Computed values

We ran r²SCAN+rVV10 on tricarbonyl(trimethylenemethane)ruthenium adsorbed on amorphous SiO2 with 4.1 OH per nm² (1.45 nm² cell) (remark: not checked against measurements; one patch of a glass that a learned potential made; the reference surface relaxed to a lower form; the slab has a lower form) and found that its molecular adsorption energy (negative if bound) is -0.86 eV.
When H2O adsorbed on a full inhibitor layer of acetylacetone (enol) (bound by Hacac + NH2* → C5H7O2* + NH3; 3.4 per nm²) on amorphous Si3N4 surface with 4.3 NH2 nm⁻² and 4.3 NH nm⁻² (supercell area of 1.16 nm²) is calculated with r²SCAN+rVV10 (remark: this method missed its lab check on layers' densities and losses; one patch of a glass that a learned potential made; the slab has a lower form), the molecular adsorption energy (negative if bound) is -0.40 eV.
When bis(cyclopentadienyl)dimethylhafnium adsorbed on a full inhibitor layer of butanal (bound by butanal → C4H7O* + ½ H2; 4.0 per nm²) on clean tungsten (110) surface (supercell area of 1.48 nm²) is calculated with optB88-vdW//r²SCAN+rVV10 (remark: not checked against measurements), the molecular adsorption energy (negative if bound) is -0.65 eV.
When methoxo(methyl)bis(methylcyclopentadienyl)hafnium adsorbed on a full inhibitor layer of trimethoxy(propyl)silane (bound by Si(nPr)(OMe)3 → SiC6H15O3* + ½ H2; 1.9 per nm²) on clean ruthenium (0001) surface (supercell area of 1.57 nm²) is calculated with r²SCAN+rVV10 (remark: not checked against measurements), the molecular adsorption energy (negative if bound) is -0.81 eV.